Computed values

formula; symmetry; system; functional; remark; isotropic ⁶⁹Ga hyperfine coupling a [MHz]; axial ⁶⁹Ga hyperfine coupling b (A∥ = a + 2b) [MHz]
β-gallia; C2/m, #12; vanadium replacing Ga, charge 0, spin 1, on the Ga site with 6 O at a mean 2.00 Å, about Cs symmetry, nucleus: Ga with 4 O at 1.83 to 1.86 Å, 3.34 Å from the atom with the most spin, mean of 2 alike; DD-PBE0 on HSE06 geometries; the isotropic part lacks core polarization; 20.1; 1.15
wurtzite GaN; P63mc; Li on Ga's site next to O on N's site, charge +1, spin 1, about C1 symmetry, nucleus: Ga with 4 N at 1.93 to 1.95 Å, 1.95 Å from the atom with the most spin, the 3rd highest in isotropic coupling's size of 3 such; r2SCAN on HSE06 geometries; "the isotropic part lacks core polarization; in a test radical the isotropic part was over 25% off the all-electron value"; -50.4; 1.01